{"formula": "Sc6CuIn5", "sg": "Cmmm, No. 65", "xc": "r²SCAN", "average Sc Bader charge [e]": 1.31, "average Cu Bader charge [e]": -1.23, "average In Bader charge [e]": -1.33}
{"formula": "RbZn2(HPO4)(PO4)", "sg": "P-1, No. 2", "xc": "HSE", "computed minimum direct band gap [eV]": 6.00, "computed SOC-corrected band gap [eV]": 5.96}
{"formula": "La3YCu2O8", "sg": "P4mm, No. 99", "xc": "r2SCAN shifted to the HSE06 gap", "long-wavelength refractive index": 2.26, "high-frequency relative permittivity": 5.10, "refractive index n (λ = 589 nm)": 2.44, "long-wavelength birefringence": 0.420, "refractive-index anisotropy at 589 nm": 0.634, "lowest photon energy with direct absorption coefficient α_dir ≥ 1 μm⁻¹ [eV]": 3.04}
{"formula": "Ba2Rh2Sb", "sg": "C2/c, No. 15", "xc": "r2SCAN+rVV10", "volume [Å^3/atom]": 26}
{"formula": "K4ZnP2", "sg": "R-3m, No. 166", "xc": "r2SCAN+rVV10", "density-of-states mass of conduction electrons [m₀]": 0.30, "effective density of states for electrons at T = 300 K [cm^-3]": 4.1e+18, "energy separation to the next conduction band [eV]": 1.80, "mh [m₀]": 4.3, "mh* (DOS) [m₀]": 12, "NV (300 K) [cm^-3]": 1e+21}
{"formula": "K3CaMg2H9", "sg": "P-3m1, No. 164", "xc": "r²SCAN", "formation enthalpy [eV per atom]": -0.4}
{"formula": "BaNdMn2O5", "sg": "P4/mmm", "xc": "r2SCAN+U", "daylight transmittance of a 10 nm film [%]": 94, "spectral width of the hyperbolic regime [eV]": 1.05, "average interband ε₂ between 800 and 2500 nm": 0.10}
{"formula": "CaCuO2", "sg": "C2/m, No. 12", "xc": "r2SCAN+U", "net magnetization [μB per atom]": 0.0}